rev-vdW-DF2 gives NbVSe₄ (R3m) (periodic 1/1 multilayer) an average volume per atom of 20.5 Å3/atom.
PET-MAD-S 1.6 (machine-learned potential) predicts that MgSiAsP (P4̄) (periodic 2/2 multilayer) has an average volume per atom of 22.2 Å3/atom.